Zr2WSi2 (space group P4/mbm) / PET-OMAD-S (machine-learned potential) / E$_{f}$ -0.8 eV/atom